Calculated properties

formula & space group & theory & remark & result \\
\hline
CsNaS & R-3m & DFT (PBEsol) & - & E$_{f}$ -1.00 eV/atom \\
BaSb2O4 & R-3m & rVV10 & - & hole effective mass m$_{h}$* harmonically averaged over directions 1.223 m₀ \\
CuCa$_{2}$N$_{2}$ & C2/m & MACE-MPA-0 (machine-learned potential) & doubtful: it relaxed to a cell whose proportions differ from the given one's by over 8% & cell volume per atom 16.3 Å³/atom \\
NaAlSnTeSe3 & P1 & DFT-LDA & - & calculated E$_{gap}$ 1.67 eV \\
Y4RuNi & I422 & r2SCAN meta-GGA & - & DOS within ~0.4 eV of E$_{F}$ 1.052 states/eV per atom; maximum zone-centre vibrational frequency of the computational cell 180.5 cm-1 \\
AuRu$_{2}$Y$_{3}$ & P4/mmm & PET-OMat-S (machine-learned potential) & without LO-TO splitting & highest optical phonon frequency at Γ 199 cm-1 \\
Cd$_{2}$Ag$_{2}$K$_{2}$SeS$_{3}$ & P1 & r2SCAN meta-GGA & - & E$_{f}$ -0.81 eV/atom \\
Ba4SrAu2S7O & Cm & HSE06 hybrid DFT & - & wavenumber of the lowest-lying optical phonon at the Brillouin zone centre (negative if imaginary) 36.68 cm-1 \\